Calculated properties

Q: What does HSE give for the (101) surface of NaBeP (P4/nmm) (13.0 Å film)?
A: The calculated band gap is 1.2 eV.

Q: What does DFT-LDA give for the Co-Ni-Ir-Al compound Co2Ni2IrAl5 (#12)?
A: The calculated band gap is 0.0 eV.

Task: estimate the DFT-LDA result for a two-dimensional structure of ScOI (#12) (number of layers: 2).
Answer: calculated band gap 1.8 eV

Task: estimate the HSE result for the (001) surface of Au6CuIn2 (P42/mnm) (4.0 Å film).
Answer: calculated band gap 0.0 eV

Q: What does HISS give for μ-Nb6Ni7?
A: The calculated band gap is 0.0 eV.

Q: What does HSE give for the (001) face of Sc4CSn2 (#139) (film 22.2 angstroms in thickness)?
A: The calculated band gap is 0.0 eV.

Task: estimate the sX-LDA result for the (100) face of Ba2CaS3 (barium calcium sulfide) (#71) (film 8.6 angstroms in thickness).
Answer: calculated band gap 2.6 eV

Task: estimate the GGA-PBEsol result for the Mn-V-Cr-Ru compound Mn3VCr3Ru (#47) (remark: doubtful).
Answer: calculated band gap 0.0 eV

Q: What does HSE give for Cd3Zn5O8 (Pm)?
A: The calculated band gap is 1.4 eV.

Q: What does HSE give for the (100) face of Fe-Pd-Ni compound Fe4Pd4Ni (#139) (film 8.0 angstroms in thickness)?
A: The calculated band gap is 0.0 eV.

Task: estimate the HSE result for the (100) face of Au-In compound Au4In (#87) (film 6.6 angstroms in thickness).
Answer: calculated band gap 0.0 eV

Task: estimate the BLYP result for the (100) face of Y-Ti-Al compound YTi2Al4 (#139) (film 10.3 angstroms in thickness).
Answer: calculated band gap 0.0 eV